Calculated properties

With revTPSS, we obtain for the (10-10) facet of hexagonal sodium phosphide (17.1 Å thick layer) (remark: doubtful: it includes the strain energy of another functional's geometry) a surface energy γ of 0.86 J/m2.
With EAM (force field), we obtain for the (11-20) surface of Cu4Al3 (R3m) (4.1 Å film) a surface energy γ of 1.36 J/m2.